Formula	System	Method	Remark	Maximum E_recoil over all F atoms of the slab [eV]
rearranged form of amorphous Al2O3 with F	one impact of a neutral 50 eV Ar atom, incident along the normal, on a line that passes 0.41 Å from Al 1.6 Å below the top and 1.94 Å from O 0.8 Å below the top, slab at 0 K	r²SCAN molecular dynamics	one trajectory, not a mean; a learned potential made the glass	4.28